First-principles data

compound; symmetry; case; method; BE relative to the VBM [eV]; core-electron binding energy shift (ΔCEBE) [eV]; initial-state BE shift [eV]; screening contribution to the core-level shift [eV]
PtSeS; P3m1; Pt 4f core electrons, reference: platinum, in space group 225; r2SCAN; 73.23; 2.16; 1.26; 0.90